| compound | space group | system | theory | remark | result |
|---|---|---|---|---|---|
| Y6Sb5Se | C2/m, no. 12 | (010) slab, 19.2 Å film | HSE03 | - | D(E) averaged from about 0.2 eV below to about 0.2 eV above E_F 0.248 states/eV per atom |
| Ag4SnSe5 | - | thin (001)-oriented layer, about 8 Å thick, with Pb for the outermost Sn | DFT-r2SCAN | - | D(E) averaged from about 0.2 eV below to about 0.2 eV above E_F 0.707 states/eV per atom |
| CaMgAu2 | R-3m | - | DFT-r2SCAN | - | D(E) averaged from about 0.2 eV below to about 0.2 eV above E_F 0.441 states/eV per atom; avg. Fermi velocity v_F 7.797 10⁵ m/s |
| HfTa3WC5 | I4mm, no. 107 | (110) slab, 4.5 Å film | DFT-PBEsol | doubtful | D(E) averaged from about 0.2 eV below to about 0.2 eV above E_F 0.446 states/eV per atom |
| Pd2Cu | I4/mmm | (001) surface, 11.0 Å film | DFT-PBEsol | doubtful | D(E) averaged from about 0.2 eV below to about 0.2 eV above E_F 1.307 states/eV per atom |
| Mg2La3Au3Sn | Amm2 | (010) surface, 6.5 Å film | BEEF-vdW | - | D(E) averaged from about 0.2 eV below to about 0.2 eV above E_F 1.021 states/eV per atom |
| ScRhGe | Pnma, no. 62 | (010) slab, 4.1 Å film | DFT-PBEsol | - | D(E) averaged from about 0.2 eV below to about 0.2 eV above E_F 0.839 states/eV per atom |
| YHf4Ru5 | P4/mmm, no. 123 | - | HISS | - | D(E) averaged from about 0.2 eV below to about 0.2 eV above E_F 0.174 states/eV per atom |
| Au2AgAl | P4/mmm, no. 123 | (110) slab, 4.4 Å film | DFT-PBEsol | - | D(E) averaged from about 0.2 eV below to about 0.2 eV above E_F 0.527 states/eV per atom |
| MgCu2Zn4 | R-3m, no. 166 | (0001) slab, 12.4 Å film | DFT-HSE06 | - | D(E) averaged from about 0.2 eV below to about 0.2 eV above E_F 0.252 states/eV per atom |
| Hf4AlP | P4/mcc, no. 124 | (101) slab, 4.1 Å film | MVS | - | D(E) averaged from about 0.2 eV below to about 0.2 eV above E_F 0.694 states/eV per atom |
| Zr6PdTe2 | P-62m, no. 189 | (10-10) slab, 13.3 Å film | DFT-r2SCAN | - | D(E) averaged from about 0.2 eV below to about 0.2 eV above E_F 0.987 states/eV per atom |
| TiNi3Zn2 | P4/mmm, no. 123 | (110) slab, 7.7 Å film | GAM | - | D(E) averaged from about 0.2 eV below to about 0.2 eV above E_F 0.733 states/eV per atom |
| Mg2BiN | R-3m, no. 166 | (11-20) slab, 9.9 Å film | r2SCAN+D4 | - | D(E) averaged from about 0.2 eV below to about 0.2 eV above E_F 0.341 states/eV per atom |
| Ba2Y2Bi2S | I4/mmm, no. 139 | - | r2SCAN+SOC | - | D(E) averaged from about 0.2 eV below to about 0.2 eV above E_F 0.981 states/eV per atom |
| Ti4Fe5Ga | P4/mmm, no. 123 | (101) slab, 8.6 Å film | DFT-r2SCAN | doubtful | D(E) averaged from about 0.2 eV below to about 0.2 eV above E_F 0.620 states/eV per atom; degree of spin polarisation around E_F -5.82 %; largest atomic spin magnetic moment 3.014 μ_B |